{"formula": "WRuO4", "sg": "Cmmm, no. 65", "case": "(100) face, film 6.8 angstroms in thickness", "xc": "DFT-PBE", "mean nearest-neighbour distance [angstrom]": 1.899, "slab thickness between the outermost nuclei [angstrom]": 6.720, "smallest interatomic separation [angstrom]": 1.783}
{"formula": "ordered Si0.5Ge0.5O2", "sg": "C222_1, no. 20", "xc": "DFT-PBE", "ΔH_mix relative to SiO2 (P41212) and GeO2 (P41212) [meV per atom]": 15.12}
{"formula": "NiAs-type CrTe", "sg": "P63/mmc", "xc": "DFT-HSE06", "largest atomic spin magnetic moment [μB]": 3.866, "measured": "ordered moment 2.45 μB (NiAs type, for Cr)"}
{"formula": "CuPt-ordered GaInAs2", "sg": "R3m", "case": "(11-20) surface, 6.2 Å film", "xc": "DFT-PBEsol", "ionization potential [eV]": 4.99}
{"formula": "Nb2S5", "sg": "C2, no. 5", "case": "(100) face, film 11.7 angstroms in thickness", "xc": "DFT-PBE", "surface energy σ [J/m²]": 0.13}
{"formula": "NiPO3", "sg": "C2/m, no. 12", "case": "neutral nickel on the phosphorus site, 30-site supercell, all Δμ = 0 relative to the elemental phases", "xc": "DFT (LDA)", "remark": "not the ground state; doubtful: it includes the strain energy of another functional's geometry", "E_form [eV]": 1.89}
{"formula": "ordered In0.4Ga0.2Al0.4Sb", "sg": "Cm, no. 8", "xc": "DFT-r2SCAN", "computed highest occupied to lowest unoccupied eigenvalue gap [eV]": 0.046}
{"formula": "CsCl", "sg": "Cmmm", "case": "under -3% of biaxial strain in the (110) plane", "xc": "DFT (LDA)", "unit-cell parameter a [angstrom]": 5.453, "unit cell dimension b [angstrom]": 5.720, "c-axis lattice parameter [angstrom]": 3.856}
{"formula": "B1 sodium hydride", "case": "neutral vacant sodium site, 32-site supercell, μ_H at the H-rich limit", "xc": "DFT-PBEsol", "remark": "doubtful", "E_form [eV]": 2.63}
{"formula": "Pt3Ag2", "sg": "C2/m, no. 12", "xc": "DFT-PBEsol", "B0 [GPa]": 206}
{"formula": "TiMo2ReS8", "sg": "Pmm2", "case": "neutral S vacancy (next to 1 Mo and 2 Ti), 24-atom cell, from the pure elements", "xc": "MACE-MPA-0 (machine-learned potential)", "remark": "doubtful: it includes the strain energy of another functional's geometry", "E_form [eV]": 1.77}
{"formula": "MgCdB4H16", "sg": "Cmm2", "xc": "DFT-r2SCAN", "computed band gap Eg [eV]": 5.04}
{"formula": "ordered Zr0.25Ti0.75O2", "sg": "P1, no. 1", "xc": "DFT-HSE06", "remark": "doubtful: the cells may differ in a second way, such as a distortion that only some of them made, so their differences needn't come from the stated change", "computed band gap Eg [eV]": 3.83}
{"formula": "RhCo", "sg": "R-3m", "xc": "DFT-PBE", "unit-cell parameter a [angstrom]": 2.642, "c-axis lattice parameter [angstrom]": 12.70, "density [g/cm3]": 10.50, "mean nearest-neighbour distance [angstrom]": 2.610, "smallest interatomic separation [angstrom]": 2.610}
{"formula": "Al", "sg": "Fm-3m", "case": "(110) surface, 12.8 Å film", "xc": "DFT-PBEsol", "remark": "doubtful", "density of electronic states g(E) within roughly 0.2 eV on either side of the Fermi level [states/eV per atom]": 0.433}
{"formula": "ordered TiTa0.5Nb0.5Al6", "sg": "Pmmm, no. 47", "case": "neutral vacant aluminum site (site 6 of 6), supercell of 32 atoms", "xc": "r2SCAN+rVV10", "density of electronic states g(E) within roughly 0.4 eV on either side of the Fermi level [states/eV per atom]": 0.421}
{"formula": "ordered GeTe0.75Se0.25", "sg": "R3m, no. 160", "xc": "optB88-vdW", "elastic stiffness coefficient c44 [GPa]": 27.69, "maximum phonon frequency at Γ (simulation cell) [cm⁻¹]": 158.2, "ΔH_mix relative to GeTe (R3m) and GeSe (R3m) [meV per atom]": 12.22, "Voigt-Reuss-Hill Poisson ratio ν_VRH": 0.240, "polycrystalline longitudinal elastic wave velocity vl [km/s]": 3.415, "transverse elastic wave velocity in the polycrystal [km/s]": 1.996}
{"formula": "L12 MnZn3", "sg": "Pm-3m", "case": "(111) surface, 6.6 Å film", "xc": "DFT-PBE", "remark": "not the ground state", "density of electronic states g(E) within roughly 0.2 eV on either side of the Fermi level [states/eV per atom]": 0.558, "largest atomic spin magnetic moment [μB]": 3.643}
{"formula": "Cu3Al2", "case": "(001)-oriented film, t_film ≈ 8 Å, surface ∥ parent {210}_cubic, outermost Al → In", "xc": "LDA (VWN)", "density of electronic states g(E) within roughly 0.2 eV on either side of the Fermi level [states/eV per atom]": 0.424}
{"formula": "SiC (carborundum)", "sg": "P-6m2, no. 187", "case": "(11-20) face, film 9.3 angstroms in thickness", "xc": "HSE03", "computed band gap Eg [eV]": 1.15, "measured": "bulk SiC (phase not stated): band gap 3.0 eV (298 K)"}
{"formula": "TiMoS3Se", "sg": "P3m1, no. 156", "case": "substitutional bismuth impurity at the titanium site, 1 in every 4 substituted", "xc": "GFN1-xTB (tight binding)", "remark": "doubtful: it relaxed to a cell whose proportions differ from the given one's by over 8%", "density of electronic states g(E) within roughly 0.4 eV on either side of the Fermi level [states/eV per atom]": 0.487}
{"formula": "MoAsF", "sg": "R3m, no. 160", "case": "two-dimensional (2D) nanosheet, 2L", "xc": "HSE03", "remark": "doubtful", "EA [eV]": 4.88}
{"formula": "zinc-blende CuCl", "sg": "F-43m", "case": "(110) surface, 9.4 Å film", "xc": "DFT-HSE06", "EA [eV]": 3.73}
{"formula": "Pb3SnSeTe3", "sg": "P4/mmm, no. 123", "case": "(110) face, film 16.1 angstroms in thickness", "xc": "PBE0", "computed lowest direct bandgap [eV]": 1.184}